First-principles data

Within r2SCAN meta-GGA, Zn3CuTi2 in R-3m is found to have a magnetic moment of 0.4 μB per atom.

ordered Co3Al0.5Ga0.5 in P4/nmm ((2,2) superlattice) was studied in DFT (PBEsol), where its magnetic moment equals 0.9 μB per atom.

Within r2SCAN meta-GGA, AlWNbTa in P4mm ((3,3) superlattice) is found to have a V/N of 17 Å^3/atom.

Within PET-OMat-S (machine-learned potential), ordered Cs0.5Rb0.5ZnSb0.5P0.5 in P-3m1 ((2,2) superlattice) is found to have a V/N of 32 Å^3/atom.

Within PET-OMat-S (machine-learned potential), Sc6AsPS4 in Pmmn (2 + 2 superlattice) is found to have a V/N of 18 Å^3/atom.

Within r2SCAN meta-GGA, PtInSi in P4/nmm is found to have a mass per unit volume of 10.02 g cm⁻³, a mean nearest-neighbour distance of 2.580 Å, a lattice parameter a of 4.279 Å, a unit-cell edge length c of 6.119 Å and a mean interatomic distance between indium and its 10 nearest neighbouring atoms of 2.955 Å.

Within MS-PBEl, ordered TiTa0.5Nb0.5Bi in P4mm ((1,1) superlattice) (remark: doubtful: it includes the strain energy of another functional's geometry) is found to have a formation energy from the elements of 0.0 eV per atom.

HfZrNi2Au2Al2 in P-3m1 (2 + 2 superlattice) was studied in DFT (PBEsol), where its electronic density of states near the Fermi level (within about 0.4 eV) equals 0.468 states/eV per atom.